Computed values

Ac₂Ge₂O₇ in P2₁/c, monoclinic was studied in r2SCAN, where its rigidity modulus equals 33 GPa and its Young modulus equals 88 GPa.
Within r2SCAN, Mo₄Ti₃C₇ in R3m, rhombohedral is found to have a rigidity modulus of 228 GPa and a Young modulus of 553 GPa.
SnMg₂GeN₄ in Pmn2₁, orthorhombic was studied in r2SCAN, where its rigidity modulus equals 78 GPa and its Young modulus equals 198 GPa.
In₂BrCl₂ in P4/mmm, tetragonal was studied in r2SCAN+rVV10, where its rigidity modulus equals 10 GPa and its Young modulus equals 27 GPa.
Within r2SCAN, TaZrN₃ in R3̄, rhombohedral is found to have a rigidity modulus of 100 GPa and a Young modulus of 265 GPa.
Within r2SCAN, HgBeSe2 in I-42d is found to have a rigidity modulus of 29 GPa and a Young modulus of 76 GPa.
ReNb₃ in Pm3̄n, cubic was studied in r2SCAN, where its rigidity modulus equals 49 GPa and its Young modulus equals 137 GPa.
Within r2SCAN, PdIBr in P4₂/n, tetragonal is found to have a rigidity modulus of 2 GPa and a Young modulus of 6 GPa.
Within r2SCAN, In₂PtMo₃Nb₆ in P4₂/mmc, tetragonal is found to have a rigidity modulus of 61 GPa and a Young modulus of 166 GPa.
Within r2SCAN+rVV10, PbLi₂TeO₆ in R3, rhombohedral is found to have a rigidity modulus of 76 GPa and a Young modulus of 189 GPa.
V₂SiB₂O₁₀ in C2, monoclinic was studied in r2SCAN+U, where its rigidity modulus equals 26 GPa and its Young modulus equals 57 GPa.
InScSe₂ in R3̄m, rhombohedral was studied in r2SCAN+rVV10, where its rigidity modulus equals 28 GPa and its Young modulus equals 71 GPa.
Zr6CuCd2 in P-62m was studied in PBEsol, where its rigidity modulus equals 29 GPa and its Young modulus equals 80 GPa.
Within r2SCAN, PbScLi in F4̄3m, cubic is found to have a rigidity modulus of 24 GPa and a Young modulus of 60 GPa.
Tm₁₁S₁₄ in C2/m, monoclinic was studied in r2SCAN, where its rigidity modulus equals 42 GPa and its Young modulus equals 108 GPa.
Within r2SCAN, NiTc₃Sc₄ in Im3̄m, cubic is found to have a rigidity modulus of 37 GPa and a Young modulus of 103 GPa.